{"compound": "Ga₇N₂P₃As₂", "space_group": "P1", "system": "neutral Nᵢ, 28-atom host supercell, chemical potentials taken from the elemental phases", "method": "HSE06 hybrid DFT", "remark": "doubtful: it includes the strain energy of another functional's geometry", "formation enthalpy [eV]": 2.06}
{"compound": "HfCuAl5", "space_group": "P4/mmm", "system": "neutral B interstitial, 28-atom cell, from the pure elements", "method": "PET-OMAD-S (machine-learned potential)", "formation enthalpy [eV]": 1.01}
{"compound": "CdSiAsP", "space_group": "I2₁2₁2₁", "system": "neutral As_P, 32-atom host supercell, chemical potentials taken from the elemental phases", "method": "PBEsol+D3", "remark": "doubtful: it includes the strain energy of another functional's geometry", "formation enthalpy [eV]": 0.18}
{"compound": "Ba₄Pd₃", "space_group": "I4̄3d", "system": "neutral Vac_Pd, 28-atom supercell, Ba-rich conditions", "method": "HSE06 hybrid DFT", "remark": "doubtful: it includes the strain energy of another functional's geometry", "formation enthalpy [eV]": -0.13}
{"compound": "K₃H₂F", "space_group": "I4/mmm", "system": "neutral Vac_H, 30-atom host supercell, chemical potentials taken from the elemental phases", "method": "r²SCAN+rVV10", "formation enthalpy [eV]": 1.23}
{"compound": "PtTe₂", "space_group": "Pa3̄", "system": "neutral Vac_Pt, 24-atom supercell, Pt-rich conditions", "method": "DFT-LDA", "remark": "doubtful: it includes the strain energy of another functional's geometry", "formation enthalpy [eV]": 0.87}
{"compound": "PdNiIn₄", "space_group": "Fmmm", "system": "neutral Vac_Pd, 24-atom host supercell, chemical potentials taken from the elemental phases", "method": "r2SCAN meta-GGA", "formation enthalpy [eV]": 1.21}
{"compound": "Ga₂B₅P₆Sb", "space_group": "R3m", "system": "neutral Sb_Ga (3-fold site), 42-atom host supercell, chemical potentials taken from the elemental phases", "method": "DFT-LDA", "remark": "doubtful: it includes the strain energy of another functional's geometry", "formation enthalpy [eV]": 2.85}
{"compound": "In₃GaSb₄", "space_group": "I4̄2m", "system": "neutral Vac_In (site 2 of 2), 40-atom host supercell, chemical potentials taken from the elemental phases", "method": "r2SCAN meta-GGA", "remark": "doubtful", "formation enthalpy [eV]": 2.59}
{"compound": "La6RhZn2", "space_group": "P-62m", "system": "neutral Zn interstitial, 27-atom cell, from the pure elements", "method": "r²SCAN+SOC", "formation enthalpy [eV]": -0.62}
{"compound": "Na₂PdH₄", "space_group": "I4/mmm", "system": "neutral Vac_Pd, 28-atom host supercell, chemical potentials taken from the elemental phases", "method": "MS1", "remark": "doubtful: it includes the strain energy of another functional's geometry", "formation enthalpy [eV]": 2.04}
{"compound": "KNaIn₂I₄", "space_group": "P2/m", "system": "neutral Arᵢ, 32-atom host supercell, chemical potentials taken from the elemental phases", "method": "r2SCAN meta-GGA", "formation enthalpy [eV]": 0.74}
{"compound": "MnCo₃Ga₂", "space_group": "Cmmm", "system": "neutral Ga_Mn, 24-atom host supercell, chemical potentials taken from the elemental phases", "method": "DFT (PBEsol)", "formation enthalpy [eV]": -0.66}
{"compound": "Ti₂VPd₉", "space_group": "P4/mmm", "system": "neutral Pd_V, 48-atom host supercell, chemical potentials taken from the elemental phases", "method": "DFT (PBEsol)", "formation enthalpy [eV]": 0.14}
{"compound": "CrNi₁₄Cu", "space_group": "P4/mmm", "system": "neutral Vac_Ni (site 1 of 5), 32-atom host supercell, chemical potentials taken from the elemental phases", "method": "PET-OMat-S (machine-learned potential)", "formation enthalpy [eV]": 1.47}
{"compound": "Y₈NSe₃S₃", "space_group": "R3̄m", "system": "neutral Vac_S, 30-atom host supercell, chemical potentials taken from the elemental phases", "method": "r²SCAN+SOC", "remark": "doubtful: it includes the strain energy of another functional's geometry", "formation enthalpy [eV]": 4.84}
{"compound": "MgCu₂SbS₄", "space_group": "I4̄2m", "system": "neutral Sb_Mg, 32-atom host supercell, chemical potentials taken from the elemental phases", "method": "MACE-MPA-0 (machine-learned potential)", "formation enthalpy [eV]": 2.94}
{"compound": "LiIrF6", "space_group": "R-3", "system": "neutral Ir vacancy, 32-atom cell, from the pure elements", "method": "r2SCAN meta-GGA", "remark": "doubtful", "formation enthalpy [eV]": 14.09}
{"compound": "WPt₅", "space_group": "R32", "system": "neutral W_Pt (next to 9 Pt and 3 W), 24-atom supercell, Pt-rich conditions", "method": "DFT-LDA", "remark": "doubtful: it includes the strain energy of another functional's geometry", "formation enthalpy [eV]": 1.34}
{"compound": "Ti5TaAl2C4", "space_group": "P-3m1", "system": "neutral Ta vacancy, 48-atom cell, from the pure elements", "method": "HSE06 hybrid DFT", "remark": "doubtful: it includes the strain energy of another functional's geometry", "formation enthalpy [eV]": 6.03}
{"compound": "HfZr₂Cr₂N₅", "space_group": "C2/m", "system": "neutral Vac_N (next to 2 Cr, 1 Hf and 3 Zr), 30-atom host supercell, chemical potentials taken from the elemental phases", "method": "SevenNet-0 (machine-learned potential)", "formation enthalpy [eV]": 2.20}
{"compound": "Y₈Si₃Te₃Se", "space_group": "R3̄m", "system": "neutral Vac_Y (6-fold site), 30-atom host supercell, chemical potentials taken from the elemental phases", "method": "PET-OMat-S (machine-learned potential)", "formation enthalpy [eV]": 3.93}
{"compound": "Pd₃Bi₂S₂", "space_group": "I2₁3", "system": "neutral Pdᵢ, 28-atom host supercell, chemical potentials taken from the elemental phases", "method": "r2SCAN meta-GGA", "formation enthalpy [eV]": 0.59}
{"compound": "ScPd₂Pb", "space_group": "Fm3̄m", "system": "neutral Pb_Sc, 32-atom host supercell, chemical potentials taken from the elemental phases", "method": "PET-MAD-S 1.6 (machine-learned potential)", "formation enthalpy [eV]": 2.59}